Simulation summary

We ran r2SCAN+rVV10 on the reaction C4H10O3P* + H* → BuPO3H2 at a full inhibitor layer of butylphosphonic acid (bound by BuPO3H2 + OH* → PC4H10O3* + H2O; 3.4 per nm²) on amorphous SiO2 with 4.1 OH per nm² (1.45 nm² cell) (remark: this method missed its lab check on layers' densities and losses; one patch of a glass that a learned potential made; the slab has a lower form) and found that its activation barrier is 2.30 eV. We ran HSE06-D3(BJ)//r2SCAN+rVV10 with a CCSD(T) cluster correction on the etch step (*Si)(*SiH)2SiH + CF2(g) → (*Si)(*SiH)SiH-CF2-*SiH (CF2 inserting into the Si-Si chain bond) on Si(110), with one H on each top Si atom (1.25 nm² cell) (remark: r2SCAN+rVV10 missed its lab check on barriers) and found that its activation barrier (from the adsorbed state) is 0.82 eV, its transition-state energy (relative to the separated reactants) is 0.70 eV, its reverse barrier is 2.06 eV and its overall barrier (largest rise from any state to a later one) is 0.82 eV.